DFT results

Formula	Space group	Functional	Average interband ε₂ between 800 and 2500 nm
LaMg$_{3}$Ga$_{2}$	Immm	r²SCAN	37
YAgGa$_{2}$Al$_{2}$	P$\bar{3}$m1	r²SCAN	46
Y$_{2}$Ru$_{2}$Si	C2/c	r²SCAN	37
EuMnNH2	P4/mmm	r²SCAN	16
Nb$_{4}$ZnGa	P4/mcc	r²SCAN	40
La$_{3}$MgNi$_{8}$	R3m	r²SCAN	51
Mg$_{2}$Ir$_{2}$Zn$_{3}$	C2/m	r²SCAN	28
TiIrGe	Pnma	r²SCAN	25